Simulation summary

Na₃V₃RhO₈ (#12)
functional: PBE+U
V/N: 11.6 Å³ per atom

Ti₃Hf₂C₂N₃ (#44)
functional: GGA-PBE
V/N: 10.8 Å³ per atom